Simulation summary

Task: estimate the r2SCAN result for Hf12Re5Os4Ag5 (P4/m).
Answer: incompressibility 178 GPa

Q: What does r2SCAN give for Tl12SiO4(TeO3)4 (I-43m)?
A: The density ρ is 7.87 g/cm³, the ΔE vs. competing phases is 133 meV/atom and the cohesive energy (E_coh) is 3.56 eV/atom.

Task: estimate the r2SCAN result for V5Mn4Fe2 (I4/mmm).
Answer: ΔHf -0.2 eV/atom

Task: estimate the r2SCAN result for the (10-1) surface of LuWO4Cl (P-1).
Answer: surface energy σ 0.5 J m⁻²

Task: estimate the r2SCAN result for the (110) surface of Zr2Nb3AlGeSi2 (P41) (remark: on (110), C next to Nb and Zr, H to Al, Nb and Zr).
Answer: dissociative chemisorption energy of CH4 with fragments on neighbouring sites at the r²SCAN level -1.16 eV

Task: estimate the r2SCAN result for Ba4Cu3Si (Amm2).
Answer: density ρ 4.96 g/cm³, ΔE vs. competing phases 79 meV/atom, cohesive energy (E_coh) 3.17 eV/atom and DOS at EF 0.60 per eV per atom

Task: estimate the r2SCAN result for Ba4Rh6O19 (I23).
Answer: atomic volume 14 Å3/atom

Q: What does r²SCANh give for PbLa7GaAl7O24 (P1)?
A: The ΔHf is -3.4 eV/atom.

Task: estimate the r2SCAN result for the (011) Cu6PtO8 surface (Immm) (slab: large).
Answer: H2O adsorption energy (r2SCAN) -1.38 eV, NH3 adsorption energy (r2SCAN) -2.03 eV and adsorption energy of H2O relative to that of NH3 at the r²SCAN level 0.66 eV

Q: What does r2SCAN give for NaLi15O8 (F-43m)?
A: The magnetic moment per atom is 0.0 Bohr magnetons per atom.

Task: estimate the r2SCAN result for Co8Ge (Pmmn).
Answer: maximum local moment m_max 1.96 Bohr magnetons, volume magnetization μ0M 1.65 T, abs((N_↑ − N_↓)/(N_↑ + N_↓)) at EF 59 % and magnetic energy difference ΔE = E_other − EFM (lowest-energy other order) 23 meV per magnetic atom

Q: What does r²SCAN+rVV10 give for the V_Cu^× defect in CsCuWTe4 (I-4) (Cu-rich growth conditions)?
A: The E_f is 1.2 eV.

Q: What does r2SCAN give for BaSc6Se9 (P-31m)?
A: The density ρ is 4.37 g/cm³, the ΔE vs. competing phases is 26 meV/atom, the cohesive energy (E_coh) is 5.06 eV/atom and the DOS at EF is 0.33 per eV per atom.

Task: estimate the r²SCAN+D4 result for Sc6AsTe7I7 (P321).
Answer: density ρ 4.71 g/cm³ and ΔE vs. competing phases 34 meV/atom

Q: What does r2SCAN give for NdSc(BO3)2 (R-3)?
A: The high-frequency dielectric constant ε∞ is 3.43, the lowest optical phonon frequency at Γ is 91 cm^-1 and the top of the phonon spectrum at Γ with the LO–TO correction applied is 1374 cm^-1.

Task: estimate the rev-vdW-DF2 result for GaAl(NH3)Se3 (P21).
Answer: density ρ 3.65 g/cm³ and ΔE vs. competing phases -34 meV/atom

Task: estimate the r2SCAN result for perovskite dysprosium orthogallate.
Answer: atomic volume 11 Å3/atom

Q: What does r2SCAN give for the (10-11) HfTi2O6 surface (P-31m)?
A: The ionization potential is 7.6 eV.

Task: estimate the HSE06 result for SnIrTe (P2_1/c).
Answer: calculated electronic band gap 0.4 eV

Q: What does r2SCAN give for RbBa2Sr2BiCu2O8 (P-1)?
A: The incompressibility is 55 GPa.

Q: What does r2SCAN give for LiIn2N2 (P6_3/mmc)?
A: The density ρ is 6.16 g/cm³, the ΔE vs. competing phases is 40 meV/atom and the cohesive energy (E_coh) is 3.40 eV/atom.

Q: What does r2SCAN give for NiV2O4 (Imma)?
A: The maximum local moment m_max is 1.57 Bohr magnetons, the volume magnetization μ0M is 0.00 T and the magnetic energy difference ΔE = E_other − EFM (lowest-energy other order) is -45.7 meV per magnetic atom.

Task: estimate the r2SCAN result for CoGe3 (Cmce).
Answer: atomic volume 16 Å3/atom

Q: What does r2SCAN give for AgCu2O4 (P2_1)?
A: The magnetic moment per atom is 0.0 Bohr magnetons per atom.